Computed values

SevenNet-l3i5 (machine-learned potential) run on CsPbCl2Br (P4/mmm) finished: compression modulus = 19 GPa
PET-MAD-S 1.6 (machine-learned potential) run on CsTlBr2 (P-3m1) finished: compression modulus = 15 GPa
MACE-MPA-0 (machine-learned potential) run on Sr2AsVO6 (P4/mmm) finished: compression modulus = 142 GPa
LDA run on CuTl5Se8 (P-42m) finished: compression modulus = 32 GPa